Simulation summary

compound & space group & method & calculated largest eigenvalue gap in the neighborhood of the Fermi level [eV] & calculated occupied-unoccupied gap [eV] \\
\hline
ordered Sc0.5Al0.5N & P3m1, no. 156 & DFT-PBEsol & 3.099 & 3.099 \\